First-principles data

| Crystal | Space group | Method | Remark | Theoretical bandgap energy [eV] |
|---|---|---|---|---|
| Fe$_{2}$GdGeP | #107 | DFT-HSE06 | - | 0.00 |
| Ir$_{4}$CoY$_{2}$P$_{3}$ | #115 | DFT-r2SCAN | - | 0.00 |
| Zn4In | Cmcm | DFT-r2SCAN | - | 0.00 |
| Y$_{6}$O$_{5}$F$_{8}$ | #14 | DFT-HSE06 | - | 6.80 |
| MgVP2O7 | P-1 | DFT-HSE06 | - | 4.27 |
| Fr3Ir2O6 | R-3 | DFT-r2SCAN | - | 0.43 |
| ZrPuCuS$_{4}$ | #74 | DFT-HSE06 | - | 0.34 |
| Hg$_{5}$TlCl$_{11}$ | #12 | DFT-HSE06 | - | 3.72 |
| CrVP$_{2}$ | #164 | DFT-r2SCAN | - | 0.00 |
| SmK$_{2}$P$_{2}$S$_{7}$ | #5 | DFT-HSE06 | 4f levels left out | 3.32 |
| Ba4UTi3O12 | I4/mmm | DFT-HSE06 | - | 1.19 |
| CsK2AuO | P4/mmm | DFT-HSE06 | - | 0.92 |